Compound, Case, Theory, Remark, ΔE_f w.r.t. 0.75 SrTiO3 + 0.25 LaAlO3 (both perovskite) [meV per formula unit]
perovskite SrTiO3/LaAlO3 (111) superlattice, "3/1 cation-layer stacking, stress-free", PBEsol, not checked against measurements, 19.3